Simulation summary

Task: estimate the r2SCAN+SOC result for the (100) facet of U₂W (I4/mmm) (5.1 Å thick).
Answer: vacuum work function 3.26 eV

Q: What does OFR2 give for V₃Mn (Fm3̄m) (remark: doubtful: it includes the strain energy of another functional's geometry)?
A: The E_form is -0.16 eV per atom.

Q: What does r2SCAN+rVV10 give for the (101̄0) facet of Sc₃RuAl₃Sn₂ (P6̄2m) (6.0 Å thick)?
A: The vacuum work function is 4.02 eV.

Q: What does optB88-vdW give for the (101̄0) facet of CaCuSn (P6̄2m) (6.4 Å thick)?
A: The theoretical E_gap is 0.00 eV.

Task: estimate the GGA-PBEsol result for a neutral V vacancy in LaV2Si2C (P4/mmm) (24-atom cell, from the pure elements).
Answer: defect formation energy 4.03 eV

Q: What does HSE06 hybrid DFT give for ordered Sn₀.₂₅Ge₀.₅Si₀.₂₅C (I4̄)?
A: The volume is 12.3 Å³/atom.

Q: What does HISS give for the (10-10) surface of Hf2Mn3Ge (P63/mmc) (12.8 Å film) (remark: doubtful: the result may owe much to the strain of another method's geometry)?
A: The vacuum work function is 3.94 eV.

Q: What does HSEsol+SOC give for the (112̄0) facet of Rb₃OI (P6₃/mmc) (11.6 Å thick)?
A: The theoretical lowest direct bandgap is 1.551 eV.

Q: What does HSE06 hybrid DFT give for the (112̄0) facet of ordered K₀.₅Na₀.₅HgBr₃ (R3̄) (14.2 Å thick)?
A: The electron affinity χ is 3.80 eV.

Task: estimate the LMBJ result for Ti₂N₂O (Cmc2₁).
Answer: theoretical E_gap 2.83 eV

Task: estimate the SevenNet-0 (machine-learned potential) result for ScRh₂Pt (P4/mmm).
Answer: compression modulus 167 GPa

Q: What does HSE06 hybrid DFT give for the (10-10) surface of Sr2PtIn6 (P-3m1) (11.4 Å film) (remark: doubtful: it includes the strain energy of another functional's geometry)?
A: The surface energy is 0.51 J/m^2.

Q: What does DFT-LDA give for a neutral Ga-on-Si antisite (site 3 of 3) in Sr2Pt3GaSi4 (P-4m2) (30-atom cell, from the pure elements) (remark: doubtful: it includes the strain energy of another functional's geometry)?
A: The defect formation energy is 0.01 eV.

Task: estimate the HSEsol result for the (001) facet of BaSiSe₃ (C2/m) (21.3 Å thick).
Answer: ionization potential (IP) 5.53 eV

Task: estimate the HSE06 hybrid DFT result for the (100) facet of Al₂BP₃ (Imm2) (3.6 Å thick).
Answer: surface energy 0.74 J/m^2

Q: What does MS1 give for an Al atom occupying an In lattice site (site 1 of 8) in ordered InP₀.₇₅Sb₀.₂₅ (P1) (site fraction 1/16) (remark: doubtful: it includes the strain energy of another functional's geometry)?
A: The ΔE_sub is -0.68 eV.

Q: What does MACE-MPA-0 (machine-learned potential) give for ordered AlP₀.₆As₀.₂Sb₀.₂ (R3m)?
A: The isotropic shear modulus μ (Hill approximation) is 36.00 GPa, the isotropic Young's modulus in the Voigt–Reuss–Hill (VRH) scheme is 94.25 GPa, the second-order elastic constant C11 is 136.9 GPa, the second-order elastic constant C12 is 57.09 GPa, the second-order elastic constant C13 is 51.36 GPa and the second-order elastic constant C33 is 147.0 GPa.

Task: estimate the GGA-PBEsol result for YNi₃Tl₂ (Cmmm).
Answer: density of states within about 0.4 eV of the Fermi energy 0.906 states/eV per atom

Task: estimate the PET-OMat-S (machine-learned potential) result for YAuBi₂ (P4/nmm).
Answer: volume 26.7 Å³/atom

Task: estimate the r2SCAN meta-GGA result for a neutral Cu vacancy (next to 2 Au and 10 Cu) in AuCu5 (P-62m) (36-atom cell, Cu-rich) (remark: doubtful).
Answer: defect formation energy 0.85 eV

Q: What does HSE06 hybrid DFT give for the (110) facet of TiVMoCo (F4̄3m) (4.2 Å thick)?
A: The theoretical E_gap is 0.00 eV.

Task: estimate the GGA-PBEsol result for LiMnCl₃ (R3̄).
Answer: E_form -1.37 eV per atom

Task: estimate the LDA+U result for the (010) facet of BaMnF₄ (Cmc2₁) (7.5 Å thick) (remark: not the ground state; doubtful: it includes the strain energy of another functional's geometry).
Answer: surface energy 0.47 J/m^2

Task: estimate the GGA-PBEsol result for an Al atom occupying a B lattice site in Pd₂B (Pnnm) (site fraction 1/8).
Answer: density of states within about 0.4 eV of the Fermi energy 0.273 states/eV per atom

Task: estimate the rVV10 result for neutral antisite Ti on the Mo sublattice (site 2 of 2) in TiMo₃Te₈ (Cm) (periodic cell with 24 atoms).
Answer: density of states within about 0.4 eV of the Fermi energy 0.507 states/eV per atom

Task: estimate the r2SCAN meta-GGA result for the (110) surface of PdSn (Pnma) (8.3 Å film).
Answer: vacuum work function 4.38 eV

Task: estimate the GGA-PBEsol result for Al substituting for Pt (4-fold site) in La2Pt3HfGe4 (P-4m2) (16.7% Al).
Answer: density of states within about 0.4 eV of the Fermi energy 0.450 states/eV per atom

Q: What does DFT-LDA give for a F atom occupying an O lattice site in Y₄O (Pm3̄m) (site fraction 1/8) (remark: doubtful: it includes the strain energy of another functional's geometry)?
A: The ΔE_sub is 0.92 eV.

Task: estimate the GGA-PBEsol result for a Sn atom occupying a Bi lattice site in Bi₂Se₃ (R3̄c) (site fraction 1/12) (remark: doubtful: the moment doesn't fit the electron count, so bands are partly filled on this k-mesh).
Answer: total spin moment per cell 0.555 μB and maximum local spin moment 0.091 μB

Q: What does GGA-PBEsol give for a Ce atom occupying a Gd lattice site (site 2 of 3) in monoclinic Gd₂O₃ (site fraction 1/12) (remark: doubtful)?
A: The total spin moment per cell is 77.61 μB and the maximum local spin moment is 6.768 μB.

Q: What does DSH give for P substituting for Te (5-fold site) in Ba2SnTe3 (P-1) (1 in 18)?
A: The theoretical largest Eg near the Fermi energy is 1.254 eV, the theoretical highest occupied to lowest unoccupied eigenvalue gap is 1.055 eV, the total spin moment per cell is 1 μB and the maximum local spin moment is 0.210 μB.

Q: What does r2SCAN meta-GGA give for Ti₇VSi₈ (Pmmm)?
A: The E_form is -0.51 eV per atom.